Q: What does r2SCAN+rVV10 give for AgNi2Cu3 (P6/mmm)?
A: The DOS within ~0.2 eV of E_F is 0.569 states/eV per atom.

Q: What does WC give for YHfPt4Al2 (P-6m2)?
A: The DOS within ~0.2 eV of E_F is 0.537 states/eV per atom.

Q: What does LDA give for CaPdGa6 (P4/mmm)?
A: The DOS within ~0.2 eV of E_F is 0.250 states/eV per atom.

Task: estimate the HSE06 result for Hf3Mo2Pd (P4/mmm).
Answer: DOS within ~0.2 eV of E_F 0.740 states/eV per atom

Task: estimate the r2SCAN+SOC result for Ta2NbC2 (C2/c).
Answer: DOS within ~0.2 eV of E_F 0.347 states/eV per atom

Q: What does PBEsol give for Ti3BC3 (P4/mmm) (constrained to the Sc3BC3 lattice)?
A: The DOS within ~0.2 eV of E_F is 0.351 states/eV per atom.

Q: What does HSE06 give for TiTa4Mo (C2/m) (uniaxially strained by -0.75% along [100])?
A: The DOS within ~0.2 eV of E_F is 0.908 states/eV per atom, the energy relative to the unstrained structure is 0.638 meV per atom and the uniaxial stress (tension positive) is -1.560 GPa.

Q: What does PBEsol+SOC give for Fe7Pd (R-3m)?
A: The DOS within ~0.2 eV of E_F is 0.777 states/eV per atom, the largest on-site spin moment is 2.774 Bohr magnetons and the largest absolute orbital contribution to an atom's magnetic moment is 0.058 Bohr magnetons.

Task: estimate the SOGGA result for BaAl2AgSi (I4mm).
Answer: DOS within ~0.2 eV of E_F 0.291 states/eV per atom

Task: estimate the WC result for ScMn2Si2 (I4/mmm).
Answer: DOS within ~0.2 eV of E_F 0.570 states/eV per atom, spin polarization around the Fermi energy 12.84 % and largest on-site spin moment 1.736 Bohr magnetons

Task: estimate the HSE06 result for ordered Sn0.2Ge0.8 (R3m) (uniaxially strained by +1.6% along [0001]).
Answer: DOS within ~0.2 eV of E_F 0.021 states/eV per atom, energy relative to the unstrained structure 2.631 meV per atom and uniaxial stress (tension positive) 2.056 GPa

Task: estimate the LDA result for BaCaAg2Zn2 (P-3m1).
Answer: DOS within ~0.2 eV of E_F 0.606 states/eV per atom

Q: What does PBEsol give for La2RhC (Immm)?
A: The DOS within ~0.2 eV of E_F is 0.843 states/eV per atom, the mean Fermi speed is 3.202 10⁵ m/s, the Voigt–Reuss–Hill shear modulus is 20.70 GPa, the Young's modulus (Voigt–Reuss–Hill average) is 54.47 GPa, the direction-averaged Drude plasma frequency is 3.471 eV and the ρ_0λ averaged over transport directions is 15.88 10⁻¹⁶ Ω m².

Q: What does LDA give for Ga3AlN3Sb (Cm)?
A: The DOS within ~0.2 eV of E_F is 0.048 states/eV per atom.

Q: What does r2SCAN give for InAl2BSb4 (P3m1)?
A: The DOS within ~0.2 eV of E_F is 0.066 states/eV per atom.

Q: What does PBEsol give for HfNi3Zn4 (I4/mmm)?
A: The DOS within ~0.2 eV of E_F is 0.480 states/eV per atom, the Voigt–Reuss–Hill shear modulus is 48.60 GPa, the Young's modulus (Voigt–Reuss–Hill average) is 130.8 GPa, the elastic stiffness c11 is 274.6 GPa, the elastic stiffness c12 is 54.11 GPa and the elastic stiffness c13 is 102.9 GPa.

Task: estimate the optB88-vdW result for Nb3W (Pm-3n) (+3.38% shear deformation between [001] and [110]).
Answer: DOS within ~0.2 eV of E_F 1.217 states/eV per atom, energy relative to the unstrained structure -0.435 meV per atom and τ_shear -0.036 GPa

Q: What does HISS give for ScNbW4 (F-43m) (constrained to the ScZrW4 lattice)?
A: The DOS within ~0.2 eV of E_F is 0.261 states/eV per atom.

Task: estimate the r2SCAN result for TiNi5 (Cmmm) (uniaxially strained by -2% along [001]).
Answer: DOS within ~0.2 eV of E_F 1.029 states/eV per atom, energy relative to the unstrained structure 2.096 meV per atom and uniaxial stress (tension positive) -3.020 GPa

Task: estimate the r2SCAN+SOC result for Zr3BN (R-3).
Answer: DOS within ~0.2 eV of E_F 0.667 states/eV per atom

Task: estimate the PBEsol result for CdAl5 (P-1) (remark: doubtful: the cells may differ in a second way, such as a distortion that only some of them made, so their differences needn't come from the stated change).
Answer: DOS within ~0.2 eV of E_F 0.345 states/eV per atom, direction-averaged Drude plasma frequency 10.11 eV and ρ_0λ averaged over transport directions 6.516 10⁻¹⁶ Ω m²

Task: estimate the r2SCAN+SOC result for Zr4MoPd (P4/mmm).
Answer: DOS within ~0.2 eV of E_F 1.165 states/eV per atom

Task: estimate the r2SCAN+rVV10 result for CuAl2-type AgIn2.
Answer: DOS within ~0.2 eV of E_F 0.376 states/eV per atom

Task: estimate the HISS+SOC result for Sr2NiCuSb2 (P-6m2).
Answer: DOS within ~0.2 eV of E_F 0.203 states/eV per atom